Simulation summary

- quartz-type germanium oxide, Tb-for-Ge substitution: DFT-HSE06 (remark: 4f levels left out) transition level ε(3+/2+) measured from the VBM 1.07 eV, transition level ε(3+/2+) measured down from the CBM 4.52 eV, transition level ε(2+/+) measured from the VBM 1.39 eV, transition level ε(2+/+) measured down from the CBM 4.20 eV, transition level ε(+/-) measured from the VBM 1.95 eV, transition level ε(+/-) measured down from the CBM 3.64 eV
- α-vanadia in Pmmn, orthorhombic, F on the O site (F_O), Wyckoff 4e, x = 0.25, y = 0.1, z = 0.49: DFT-HSE06 transition level ε(+/0) measured from the VBM 2.13 eV, transition level ε(+/0) measured down from the CBM 1.24 eV
- Cu2HfSe3 in C2/m, monoclinic, Cu vacancy defect (Vac_Cu), 4i site at (0.29, 0, 0.56): r2SCAN with HSE06 band edges transition level ε(0/-) measured from the VBM 0.04 eV, transition level ε(0/-) measured down from the CBM 1.23 eV
- ordered Cs0.4Rb0.6Br in C2/m, monoclinic, H interstitial (H_i): r2SCAN+rVV10 with HSE06 band edges transition level ε(+/-) measured from the VBM 3.20 eV, transition level ε(+/-) measured down from the CBM 2.00 eV
- bixbyite indium sesquioxide in Ia-3, cubic, Mg–Ti complex (Mg_In–Ti_In): DFT-HSE06 transition level ε(+/0) measured from the VBM 0.45 eV, transition level ε(+/0) measured down from the CBM 2.16 eV
- Tl2GeSe3 in P-1, triclinic, Mn on the Ge site (Mn_Ge): r2SCAN+rVV10 with HSE06 band edges transition level ε(+/0) measured from the VBM 0.18 eV, transition level ε(+/0) measured down from the CBM 1.42 eV, transition level ε(0/-) measured from the VBM 0.36 eV, transition level ε(0/-) measured down from the CBM 1.24 eV, transition level ε(-/2-) measured from the VBM 0.71 eV, transition level ε(-/2-) measured down from the CBM 0.89 eV
- MgZnSn2As4 in I-4, tetragonal, Al on the Zn site (Al_Zn): DFT-HSE06 transition level ε(+/0) measured from the VBM 0.97 eV, transition level ε(+/0) measured down from the CBM 0.00 eV
- rock-salt cadmium(II) sulfide, S vacancy defect (Vac_S): DFT-HSE06 (remark: further charges may be stable) transition level ε(2+/+) measured from the VBM 1.22 eV, transition level ε(2+/+) measured down from the CBM 0.01 eV, transition level ε(+/0) measured from the VBM 1.24 eV, transition level ε(+/0) measured down from the CBM 0.00 eV
- Y6WO12 in R-3, rhombohedral, Y vacancy defect (Vac_Y): r2SCAN with HSE06 band edges transition level ε(+/2-) measured from the VBM 1.59 eV, transition level ε(+/2-) measured down from the CBM 2.95 eV, transition level ε(2-/3-) measured from the VBM 1.89 eV, transition level ε(2-/3-) measured down from the CBM 2.65 eV
- cubic lanthanum(III) oxide, O vacancy defect (Vac_O): DFT-HSE06 transition level ε(2+/+) measured from the VBM 3.08 eV, transition level ε(2+/+) measured down from the CBM 1.86 eV, transition level ε(+/0) measured from the VBM 4.19 eV, transition level ε(+/0) measured down from the CBM 0.76 eV, transition level ε(0/-) measured from the VBM 4.56 eV, transition level ε(0/-) measured down from the CBM 0.38 eV
- SrYF5 in C2/c, La on Sr's site: r2SCAN with HSE06 band edges transition level ε(+/0) measured from the VBM 8.26 eV, transition level ε(+/0) measured down from the CBM 1.23 eV, transition level ε(0/-) measured from the VBM 8.72 eV, transition level ε(0/-) measured down from the CBM 0.77 eV
- BaTeS3 in Pnma, orthorhombic, H interstitial (H_i): DFT-HSE06 transition level ε(+/-) measured from the VBM 1.63 eV, transition level ε(+/-) measured down from the CBM 1.05 eV
- chalcopyrite BeSiAs2 in I-42d, Al on Si's site: DFT-HSE06 transition level ε(0/-) measured from the VBM 0.06 eV, transition level ε(0/-) measured down from the CBM 1.60 eV
- stibnite (antimony(III) sulfide), interstitial Sb (Sb_i): DFT-HSE06 transition level ε(3+/+) measured from the VBM 0.94 eV, transition level ε(3+/+) measured down from the CBM 0.89 eV, transition level ε(+/-) measured from the VBM 1.43 eV, transition level ε(+/-) measured down from the CBM 0.41 eV
- Cu2HgSiTeS3 in Cm, F on S's site, site 4b at 0.35 0.28 0.21: r2SCAN with HSE06 band edges (remark: further charges may be stable) transition level ε(+/-) measured from the VBM 0.99 eV, transition level ε(+/-) measured down from the CBM 0.22 eV
- ordered Hf0.5Zr0.5O2 in Pc, monoclinic, Sr–Ti complex (Sr_Hf–Ti_Hf), ordered alloy: DFT-HSE06 (remark: the host may rearrange around Sr_Hf–Ti_Hf(0)) transition level ε(0/2-) measured from the VBM 1.38 eV, transition level ε(0/2-) measured down from the CBM 4.21 eV
- CuMg2GaSe4 in I-42m, tetragonal, Al on the Mg site (Al_Mg): DFT-HSE06 (remark: further charges may be stable) transition level ε(+/0) measured from the VBM 2.18 eV, transition level ε(+/0) measured down from the CBM 0.03 eV
- m-hafnium dioxide, Ba–Ta complex (Ba_Hf–Ta_Hf): DFT-r2SCAN (remark: the host may rearrange around Ba_Hf–Ta_Hf(+1)) transition level ε(+/-) measured from the VBM 0.61 eV
- monoclinic zirconium oxide, C–F complex (C_O–F_i): DFT-r2SCAN (remark: C_O–F_i(+4) can rearrange into a lower defect; C_O–F_i(+3) can rearrange into a lower defect; C_O–F_i can rearrange into a lower defect) transition level ε(4+/3+) measured from the VBM 1.30 eV
- β-trisilicon tetranitride in P63/m, hexagonal, B–Ge complex (B_Si–Ge_Si): PBE0 transition level ε(0/-) measured from the VBM 1.23 eV
- LaBiCu2O2S2 in P4mm, tetragonal, F on the O site (F_O): DD-RSH-CAM (remark: further charges may be stable) transition level ε(+/0) measured from the VBM 1.76 eV, transition level ε(+/0) measured down from the CBM 0.00 eV
- Na2Li(NH2)3 in P42/m, tetragonal, Tb on the Na site (Tb_Na), Wyck. 2a, frac. coords. 0 0 0: DD-RSH-CAM (remark: further charges may be stable; 4f levels left out) transition level ε(2+/+) measured from the VBM 6.08 eV, transition level ε(2+/+) measured down from the CBM 0.11 eV, transition level ε(+/0) measured from the VBM 6.17 eV, transition level ε(+/0) measured down from the CBM 0.03 eV
- NaErO2 in C2/c, monoclinic, Cr on the Er site (Cr_Er), Wyckoff 4e, x = 0, y = 0.31, z = 0.25: r2SCAN with HSE06 band edges (remark: 4f levels left out) transition level ε(3+/2+) measured from the VBM 0.55 eV, transition level ε(3+/2+) measured down from the CBM 5.32 eV, transition level ε(2+/+) measured from the VBM 1.12 eV, transition level ε(2+/+) measured down from the CBM 4.75 eV, transition level ε(+/0) measured from the VBM 1.81 eV, transition level ε(+/0) measured down from the CBM 4.06 eV
- Mg2Zn3SeS4 in I-4m2, Al on Mg's site: DFT-HSE06 transition level ε(+/0) measured from the VBM 3.48 eV, transition level ε(+/0) measured down from the CBM 0.05 eV
- KSi2P3 in C2/c, As on Si's site, site 8f at 0.22 0.44 0.63: DFT-HSE06 transition level ε(+/0) measured from the VBM 1.47 eV, transition level ε(+/0) measured down from the CBM 0.21 eV
- La3GaO6 in Cmc21, orthorhombic, La vacancy defect (Vac_La), Wyckoff position 8b at (0.19, 0.39, 0.04): r2SCAN with HSE06 band edges transition level ε(3+/2+) measured from the VBM 0.24 eV, transition level ε(3+/2+) measured down from the CBM 5.24 eV, transition level ε(2+/+) measured from the VBM 0.75 eV, transition level ε(2+/+) measured down from the CBM 4.73 eV, transition level ε(+/0) measured from the VBM 1.06 eV, transition level ε(+/0) measured down from the CBM 4.42 eV
- YBiO3 in R3c, rhombohedral, F on the O site (F_O): DFT-HSE06 (remark: further charges may be stable) transition level ε(+/-) measured from the VBM 3.26 eV, transition level ε(+/-) measured down from the CBM 1.04 eV
- Sr2GaTaO6 (strontium gallium tantalate) in I4/m, tetragonal, Si on the Ga site (Si_Ga): r2SCAN with HSE06 band edges (remark: further charges may be stable) transition level ε(+/0) measured from the VBM 4.85 eV, transition level ε(+/0) measured down from the CBM 0.81 eV
- Mg4ZrN4 in P-1, triclinic, Zr vacancy defect (Vac_Zr): r2SCAN with HSE06 band edges (remark: further charges may be stable) transition level ε(3-/4-) measured from the VBM 2.40 eV, transition level ε(3-/4-) measured down from the CBM 0.01 eV
- BeO (beryllia) in P42/mnm, tetragonal, Co on the Be site (Co_Be): DFT-HSE06 transition level ε(2-/3-) measured from the VBM 8.98 eV, transition level ε(2-/3-) measured down from the CBM 0.15 eV
- AuOF in R-3, rhombohedral, O vacancy defect (Vac_O): DFT-HSE06 (remark: further charges may be stable) transition level ε(0/-) measured from the VBM 2.77 eV, transition level ε(0/-) measured down from the CBM 0.46 eV
- MgAl2SiN4 in I-42m, Si vacancy: DFT-HSE06 (remark: further charges may be stable) transition level ε(4+/3+) measured from the VBM 0.36 eV, transition level ε(4+/3+) measured down from the CBM 4.13 eV, transition level ε(3+/2+) measured from the VBM 1.05 eV, transition level ε(3+/2+) measured down from the CBM 3.43 eV, transition level ε(2+/+) measured from the VBM 1.96 eV, transition level ε(2+/+) measured down from the CBM 2.52 eV